Calculated properties

compound; space group; system; functional; remark; result; experimental value
rhombohedral Ge1 Ni1 O3; #161; -; PET-OMat-S (machine-learned potential); not the ground state; "elastic stiffness coefficient c44 95.66 GPa; νH 0.270; polycrystalline P-wave velocity 7.294 km/s; vt (polycrystal) 4.098 km/s; Debye characteristic temperature from elastic data 634.4 K"; -
trigonal Ga3 N1 P1 Sb1; #156; -; hybrid DFT (HSE06); without LO-TO splitting; maximum zone-center phonon frequency (no LO-TO splitting) 588 1/cm; -
tetragonal Ba1 O4 Pb2 Sr1; #123; -; SevenNet-l3i5 (machine-learned potential); -; "G_VRH 37.45 GPa; Young's modulus (Voigt–Reuss–Hill average) 95.97 GPa; highest Γ-point phonon frequency of the simulation cell 280.1 1/cm; νH 0.281; polycrystalline P-wave velocity 4.012 km/s; vt (polycrystal) 2.214 km/s"; -
Na2AlInH8; Amm2; -; r2SCAN+D3(BJ)-ATM; doubtful; hole effective mass (harmonic mean over directions) 1.486 m_e; -
cubic Cu1 Hf1 In1 Pd1; #216; -; DFT-PBEsol; -; B0 152 GPa; -
orthorhombic At3 Br1 N4 Sn4; #42; -; rVV10; -; ΔHf 0.00 eV atom⁻¹; -
tetragonal Ag3 Ba2 Li1 Y2; #107; -; hybrid DFT (HSE06); -; "D(E) averaged from about 0.4 eV below to about 0.4 eV above EF 0.741 states/eV per atom; G_VRH 15.29 GPa; Young's modulus (Voigt–Reuss–Hill average) 39.29 GPa; highest Γ-point phonon frequency of the simulation cell 287.9 1/cm; enthalpy of mixing ΔH_mix from the P4/mmm end members BaYAg2 and BaYLi2 -10.86 meV per atom; νH 0.285"; -
orthorhombic Pd1 V5; #65; pressurized to 4.5 GPa; MEAM (force field); doubtful: it relaxed to a cell whose proportions differ from the given one's by over 8%; volume per atom 13.8 Å³/atom; -
orthorhombic Mo1 Pt2 Ta1; #47; -; DFT-PBEsol; -; "lowest zone-centre optic mode frequency (negative when imaginary) 101.1 1/cm; total EPC strength λ 0.561; electron mean free path at 300 K 5.407 nm"; -
SnGeSi6; R3; -; vdW-DF; doubtful: it includes the strain energy of another functional's geometry; ΔHf 0.29 eV atom⁻¹; -
monoclinic As1 Cl1 I2 Mg1 Zn2; #6; -; DD-r2SCANH+SOC; -; theoretical smallest direct gap 3.363 eV; -
WZ aluminum arsenide; -; uniaxial strain ∥ [0001]: -1.2%; RS-DDH; -; theoretical band gap 2.31 eV; unstrained AlAs (zinc blende, F-43m): band gap = 2.15 eV (300 K, indirect)
La2OCl; R-3m; -; DFT (r2SCAN); -; ΔHf -2.43 eV atom⁻¹; -
trigonal dicesium hexachloroplutonate (Cs2PuCl6); #164; -; hybrid DFT (HSE06); -; net spin moment 0.44 μ_B/atom; -
monoclinic Au2 Bi2 Cs3 Rb1; #6; -; MACE-MPA-0 (machine-learned potential); doubtful: it relaxed to a cell whose proportions differ from the given one's by over 8%; lowest zone-centre optic mode frequency (negative when imaginary) 21.62 1/cm; -
rhombohedral Pt1 Sr2 Zn1; #160; -; DFT (LDA); -; lowest zone-centre optic mode frequency (negative when imaginary) 79.16 1/cm; -